{"formula": "oxygen–selenium neutral-atom pair in isolation", "case": "most stable electronic state found within the spin-unrestricted approach", "xc": "scalar-relativistic r2SCAN", "net number of unpaired spins (0.15 Å apart)": 0.00, "net number of unpaired spins (0.2 Å apart)": 0.00, "net number of unpaired spins (0.25 Å apart)": 0.00, "net number of unpaired spins (0.3 Å apart)": 2, "net number of unpaired spins (0.35 Å apart)": 2, "net number of unpaired spins (0.4 Å apart)": 2}
{"formula": "an isolated pair of neutral P and Te atoms", "case": "lowest electronic state found, spin-unrestricted", "xc": "scalar-relativistic r2SCAN", "net number of unpaired spins (2.2 Å apart)": 1}
{"formula": "boron–molybdenum neutral-atom pair in isolation", "case": "most stable electronic state found within the spin-unrestricted approach", "xc": "scalar-relativistic CCSD(T)", "remark": "unlike r2SCAN's", "net number of unpaired spins (0.9 Å apart)": 1, "net number of unpaired spins (1.2 Å apart)": 1, "net number of unpaired spins (1.6 Å apart)": 1}
{"formula": "magnesium–hafnium neutral-atom pair in isolation", "case": "most stable electronic state found within the spin-unrestricted approach", "xc": "scalar-relativistic r2SCAN", "net number of unpaired spins (1.2 Å apart)": 4, "net number of unpaired spins (1.4 Å apart)": 4, "net number of unpaired spins (1.5 Å apart)": 0.00, "net number of unpaired spins (1.6 Å apart)": 0.00, "net number of unpaired spins (1.8 Å apart)": 4, "net number of unpaired spins (2 Å apart)": 4}
{"formula": "bromine–tantalum neutral-atom pair in isolation", "case": "most stable electronic state found within the spin-unrestricted approach", "xc": "scalar-relativistic PBE0", "remark": "unlike r2SCAN's", "net number of unpaired spins (2 Å apart)": 2}
{"formula": "krypton–indium neutral-atom pair in isolation", "case": "most stable electronic state found within the spin-unrestricted approach", "xc": "scalar-relativistic r2SCAN", "net number of unpaired spins (1.3 Å apart)": 1, "net number of unpaired spins (1.4 Å apart)": 1, "net number of unpaired spins (1.5 Å apart)": 1, "net number of unpaired spins (1.6 Å apart)": 1, "net number of unpaired spins (1.8 Å apart)": 1, "net number of unpaired spins (2 Å apart)": 1}
{"formula": "yttrium–antimony neutral-atom pair in isolation", "case": "most stable electronic state found within the spin-unrestricted approach", "xc": "scalar-relativistic ωB97M-V", "remark": "unlike r2SCAN's", "net number of unpaired spins (0.4 Å apart)": 2, "net number of unpaired spins (0.45 Å apart)": 2, "net number of unpaired spins (1.5 Å apart)": 0.00, "net number of unpaired spins (1.6 Å apart)": 0.00}
{"formula": "an isolated pair of neutral Rb and Bi atoms", "case": "lowest electronic state found, spin-unrestricted", "xc": "scalar-relativistic CCSD(T)", "remark": "unlike r2SCAN's", "net number of unpaired spins (2.4 Å apart)": 0.00}